Relaxed structures from a DFT study of atomic O adsorbed on Ru/Si-terminated CsCl-type RuSi(110) precovered with 12.3 O per nm²

They can include metastable forms and reference structures, such as a clean host or a free molecule. Learned potentials proposed many of the starting structures, and made any amorphous part.

A slab (O13Ru32Si32), relaxed in rev-vdW-DF2 with the first 32 atoms held:
77
Lattice="10.1525 0 0 -3.3842 9.5719 0 0 0 22.5" pbc="T T F"
Ru 0.846 1.196 6
Si 3.384 1.196 6
Ru 5.922 1.196 6
Si 8.46 1.196 6
Si 0 3.59 6
Ru 2.538 3.59 6
Si 5.076 3.59 6
Ru 7.614 3.59 6
Ru -0.846 5.982 6
Si 1.692 5.982 6
Ru 4.23 5.982 6
Si 6.768 5.982 6
Si -1.692 8.375 6
Ru 0.846 8.375 6
Si 3.384 8.375 6
Ru 5.922 8.375 6
Si 0 0 8.072
Ru 2.538 0 8.072
Si 5.076 0 8.072
Ru 7.614 0 8.072
Ru -0.846 2.393 8.072
Si 1.692 2.393 8.072
Ru 4.23 2.393 8.072
Si 6.768 2.393 8.072
Si -1.692 4.786 8.072
Ru 0.846 4.786 8.072
Si 3.384 4.786 8.072
Ru 5.922 4.786 8.072
Ru -2.538 7.179 8.072
Si 0 7.179 8.072
Ru 2.538 7.179 8.072
Si 5.076 7.179 8.072
Ru 0.86 1.224 10.033
Ru 2.539 3.619 10.045
Ru -0.809 6.005 10.04
Ru 4.233 6.007 10.026
Ru 5.93 8.384 10.032
Si 3.329 1.176 10.095
Ru 5.951 1.206 10.084
Si 8.475 1.171 10.069
Si 5.057 3.593 10.063
Ru 7.633 3.658 10.091
Si 3.389 8.341 10.084
Ru 0.86 8.368 10.082
Si 0.033 3.58 10.166
Si 1.73 5.923 10.165
Si 6.74 6.015 10.222
Si -1.796 8.382 10.227
Ru 4.204 2.295 12.054
Ru 9.219 2.291 12.073
Ru 5.745 4.756 12.102
Ru 7.661 7.021 12.141
Si -0.141 7.174 12.067
Ru 4.22 9.46 12.074
Ru 0.656 4.866 12.17
Ru 2.395 7.193 12.193
Ru -0.783 9.48 12.181
Si 7.951 4.258 12.644
Si 6.438 1.873 12.696
Si 1.511 9.273 12.686
O 9.289 0.498 13.015
O 4.101 4.052 13.03
O 4.157 7.743 13.107
O 2.809 1.625 13.299
O 0.536 3.117 13.295
O -1.38 5.409 13.455
O 7.18 3.049 13.648
O 2.044 5.681 13.569
Si 5.339 6.668 13.624
Si -2.877 9.273 13.589
O 5.715 0.731 13.777
Si 1.638 2.308 14.21
Si 3.248 4.777 14.233
O 6.542 7.794 14.152
O 0.906 0.921 14.77
O 4.401 5.831 14.813
O 2.468 3.523 15.025

A slab (O13Ru32Si32), relaxed in rev-vdW-DF2 with the first 32 atoms held:
77
Lattice="10.1525 0 0 -3.3842 9.5719 0 0 0 22.5" pbc="T T F"
Ru 0.846 1.196 6
Si 3.384 1.196 6
Ru 5.922 1.196 6
Si 8.46 1.196 6
Si 0 3.59 6
Ru 2.538 3.59 6
Si 5.076 3.59 6
Ru 7.614 3.59 6
Ru -0.846 5.982 6
Si 1.692 5.982 6
Ru 4.23 5.982 6
Si 6.768 5.982 6
Si -1.692 8.375 6
Ru 0.846 8.375 6
Si 3.384 8.375 6
Ru 5.922 8.375 6
Si 0 0 8.072
Ru 2.538 0 8.072
Si 5.076 0 8.072
Ru 7.614 0 8.072
Ru -0.846 2.393 8.072
Si 1.692 2.393 8.072
Ru 4.23 2.393 8.072
Si 6.768 2.393 8.072
Si -1.692 4.786 8.072
Ru 0.846 4.786 8.072
Si 3.384 4.786 8.072
Ru 5.922 4.786 8.072
Ru -2.538 7.179 8.072
Si 0 7.179 8.072
Ru 2.538 7.179 8.072
Si 5.076 7.179 8.072
Ru 0.853 1.215 10.016
Ru 2.554 3.618 10.011
Ru 4.242 6.013 9.999
Ru 5.923 8.412 9.995
Si 3.291 1.119 10.142
Ru 5.978 1.201 10.109
Si 8.457 1.158 10.104
Si 0.008 3.544 10.129
Si 5.051 3.531 10.085
Ru 7.646 3.634 10.1
Si 1.69 5.923 10.15
Si 6.718 5.947 10.104
Ru -0.812 6.011 10.076
Si 3.376 8.335 10.097
Ru 0.882 8.387 10.078
Si -1.746 8.319 10.17
Ru 7.366 7.065 12.043
Ru 4.02 2.22 12.057
Ru 9.252 2.209 12.097
Ru 0.776 4.746 12.127
Ru 5.759 4.774 12.077
Ru 2.486 7 12.149
Ru -0.964 9.412 12.081
Ru 4.211 9.369 12.1
Si 6.214 1.631 12.686
Si 7.891 4.081 12.705
Si -0.647 6.532 12.714
Si 1.208 8.857 12.725
O 4.069 4.091 12.872
O 0.771 2.929 13.06
O 9.204 0.493 13.175
O 4.134 7.669 13.172
Si -3.013 9.083 13.442
Si 2.111 2.101 13.643
O 7.044 2.822 13.584
O -1.38 5.22 13.63
O 2.067 5.578 13.588
O 0.087 7.811 13.599
O 5.454 0.413 13.674
Si 5.311 6.588 13.704
O 1.414 0.645 14.231
Si 3.291 4.646 14.204
O 6.475 7.729 14.285
O 2.649 3.248 14.818
O 4.41 5.688 14.856

A slab (O12Ru32Si32), relaxed in rev-vdW-DF2 with the first 32 atoms held:
76
Lattice="10.1525 0 0 -3.3842 9.5719 0 0 0 22.5" pbc="T T F"
Ru 0.846 1.196 6
Si 3.384 1.196 6
Ru 5.922 1.196 6
Si 8.46 1.196 6
Si 0 3.59 6
Ru 2.538 3.59 6
Si 5.076 3.59 6
Ru 7.614 3.59 6
Ru -0.846 5.982 6
Si 1.692 5.982 6
Ru 4.23 5.982 6
Si 6.768 5.982 6
Si -1.692 8.375 6
Ru 0.846 8.375 6
Si 3.384 8.375 6
Ru 5.922 8.375 6
Si 0 0 8.072
Ru 2.538 0 8.072
Si 5.076 0 8.072
Ru 7.614 0 8.072
Ru -0.846 2.393 8.072
Si 1.692 2.393 8.072
Ru 4.23 2.393 8.072
Si 6.768 2.393 8.072
Si -1.692 4.786 8.072
Ru 0.846 4.786 8.072
Si 3.384 4.786 8.072
Ru 5.922 4.786 8.072
Ru -2.538 7.179 8.072
Si 0 7.179 8.072
Ru 2.538 7.179 8.072
Si 5.076 7.179 8.072
Ru 0.858 1.222 10.038
Ru 2.542 3.602 10.05
Ru -0.813 6.027 10.029
Ru 4.228 6 10.008
Ru 0.849 8.434 10.031
Ru 5.944 8.381 10.025
Si 8.482 1.131 10.107
Si 3.321 1.189 10.117
Si 0.047 3.576 10.142
Si 5.067 3.618 10.083
Ru 7.648 3.648 10.093
Si 1.715 5.903 10.15
Ru 5.976 1.208 10.157
Si 6.76 6.026 10.19
Si 3.379 8.313 10.161
Si -1.774 8.407 10.237
Ru 4.251 2.317 12.065
Ru 9.266 2.343 12.083
Ru 5.762 4.817 12.054
Ru -2.491 7.069 12.117
Si -0.113 7.184 12.057
Ru 2.311 7.16 12.078
Ru 4.302 9.353 12.116
Ru 0.616 4.807 12.163
Ru -0.706 9.498 12.192
Si 1.767 9.398 12.387
Si 6.586 1.976 12.588
Si 8 4.367 12.602
O 9.339 0.562 13.034
O 4.151 4.103 13.023
O 0.589 3.093 13.319
Si 5.131 7.049 13.293
O 2.905 1.618 13.35
O -1.348 5.501 13.459
O 1.976 5.68 13.525
O 5.87 0.811 13.64
O 7.212 3.179 13.602
Si -2.825 9.347 13.599
O 6.534 7.868 14.035
Si 3.255 4.889 14.148
Si 1.732 2.341 14.239
O 4.318 6.131 14.548
O 0.987 0.954 14.803
O 2.55 3.6 14.998
